* GaInSb2 (space group C2/m): LDA+SOC density of electronic states g(E) within roughly 0.2 eV on either side of the Fermi level 0.423 states/eV per atom, ⟨vF⟩ 9.235 10⁵ m/s
* NbMo (space group Pm-3m): PBE density of electronic states g(E) within roughly 0.2 eV on either side of the Fermi level 0.595 states/eV per atom, ⟨vF⟩ 8.262 10⁵ m/s, isotropic shear modulus μ (Hill approximation) 80.66 GPa, Hill-averaged Young's modulus 215.3 GPa, direction-averaged ωp 8.227 eV, orientation-averaged ρλ product 6.441 10⁻¹⁶ Ω m²
* Ni3Ag (space group Cmmm): PBEsol density of electronic states g(E) within roughly 0.2 eV on either side of the Fermi level 1.457 states/eV per atom, ⟨vF⟩ 2.190 10⁵ m/s, DOS spin polarization near EF -72.48 %, maximum atom-resolved spin moment 0.538 μ_B
* SrCo2Ge2 (space group I4/mmm), with the lattice vectors of LaCo2Ge2: PBEsol density of electronic states g(E) within roughly 0.2 eV on either side of the Fermi level 0.565 states/eV per atom, direction-averaged ωp 3.581 eV, Drude ħω_p (ab-plane component) 3.275 eV, c-axis unscreened plasma energy 4.125 eV, orientation-averaged ρλ product 17.27 10⁻¹⁶ Ω m², ρ0λ within the basal plane 17.94 10⁻¹⁶ Ω m²
* Hf3TiN4 (space group Pm-3m): PBEsol density of electronic states g(E) within roughly 0.2 eV on either side of the Fermi level 0.363 states/eV per atom, isotropic shear modulus μ (Hill approximation) 179.8 GPa, Hill-averaged Young's modulus 447.4 GPa, elastic constant C11 660.4 GPa, elastic constant C12 107.3 GPa, elastic constant C44 133.8 GPa
* ZnAl (space group Cm), biaxially strained by +1% in the (001) plane, cell otherwise fixed: PBE density of electronic states g(E) within roughly 0.2 eV on either side of the Fermi level 0.322 states/eV per atom, strain energy per atom 1.562 meV/atom, mean in-plane stress (negative in compression) 1.701 GPa
* CoFe3 (space group P4/mmm): rSCAN density of electronic states g(E) within roughly 0.2 eV on either side of the Fermi level 0.346 states/eV per atom, ⟨vF⟩ 5.113 10⁵ m/s, DOS spin polarization near EF -30.43 %, maximum atom-resolved spin moment 2.764 μ_B
* KSnO3 (space group P4mm), shear strain of +5.4% between the [100] and [001] directions: PBE density of electronic states g(E) within roughly 0.2 eV on either side of the Fermi level 0.986 states/eV per atom, strain energy per atom 3.083 meV/atom, shear stress 1.051 GPa
* Co3Pd2Ni3 (space group Pm), +1% biaxial strain in the (001) plane: PBE density of electronic states g(E) within roughly 0.2 eV on either side of the Fermi level 1.306 states/eV per atom, DOS spin polarization near EF -76.87 %, maximum atom-resolved spin moment 1.868 μ_B, strain energy per atom 2.404 meV/atom, mean in-plane stress (negative in compression) 3.264 GPa
* TaNbN2 (space group Pmma), uniaxial ε_[010] = +1%, ε⊥ = 0: PBE density of electronic states g(E) within roughly 0.2 eV on either side of the Fermi level 0.189 states/eV per atom, strain energy per atom 1.757 meV/atom, uniaxial normal stress (compression negative) 5.953 GPa
* AgBi3 (space group Cmmm): TPSS density of electronic states g(E) within roughly 0.2 eV on either side of the Fermi level 0.548 states/eV per atom, ⟨vF⟩ 7.814 10⁵ m/s
* NaTi2O3 (space group P-3m1): LDA density of electronic states g(E) within roughly 0.2 eV on either side of the Fermi level 0.342 states/eV per atom
* L12 ScIr3 (space group Pm-3m): LDA density of electronic states g(E) within roughly 0.2 eV on either side of the Fermi level 0.974 states/eV per atom, isotropic shear modulus μ (Hill approximation) 132.5 GPa, Hill-averaged Young's modulus 345.4 GPa, elastic constant C11 387.8 GPa, elastic constant C12 244.8 GPa, elastic constant C44 200.1 GPa
* CuZn (space group Pm-3m), on the lattice of AuZn: vdW-DF density of electronic states g(E) within roughly 0.2 eV on either side of the Fermi level 0.292 states/eV per atom, ⟨vF⟩ 12.72 10⁵ m/s
* YScBN3 (space group I4mm): revTPSS density of electronic states g(E) within roughly 0.2 eV on either side of the Fermi level 0.046 states/eV per atom
* Ge8SiC (space group Imm2), shear strain of +2.25% between the [100] and [010] directions: LDA density of electronic states g(E) within roughly 0.2 eV on either side of the Fermi level 0.103 states/eV per atom